| crystal | case | functional | remark | magnitude of the vacuum potential step across the slab [eV] |
|---|---|---|---|---|
| freestanding (-101)-oriented monoclinic ZrO2 (P21/c) thin film with a thickness of 8 cation layers | 1 NH3 adsorbed on each surface per 35 Å² cell | PBEsol on r2SCAN+rVV10 geometries | not checked against measurements; sensitive to the arrangement of H | 0.01 |